First-principles data

Q: What does r²SCAN on HSE06 geometries give for the Ca-Si pair (Ca_{Al}–Si_{Al}) in alpha-Al2O3 (charge -1, spin 1/2, about C1 symmetry, nucleus: Ca with 6 O at 2.06 to 2.29 Å, part of the defect, 3.1 Å from the atom with the most spin) (remark: this charge is never the stable one; the isotropic part lacks core polarization)?
A: The isotropic ⁴³Ca hyperfine coupling a is -0.06 MHz and the axial ⁴³Ca hyperfine coupling b (A∥ = a + 2b) is -0.08 MHz.